Computed values

We ran HISS on C replacing B (5-fold site) in Sr3Rh8B6 in Fmmm (site fraction 1/12) and found that its density of states within about 0.4 eV of the Fermi level is 0.163 states/eV per atom.

When Ba4Ca2FeRuSe12 in C2/m is calculated with DFT-PBEsol (remark: doubtful: the cell and its end members may not have kept one structure), the energy of mixing from Ba2CaRuSe6 and Ba2CaFeSe6 in the I4/m structure is -3.268 meV/atom.